Compound	Space group	System	Theory	DOS within ~0.2 eV of EF [states/eV per atom]	Direction-averaged Drude plasma frequency [eV]	Bulk resistivity × MFP, directional mean [10⁻¹⁶ Ω m²]
orthorhombic SrAu₂CuGe	Imm2	lattice fixed to that of SrAu₂AgGe	DFT (PBEsol)	0.440	4.885	15.04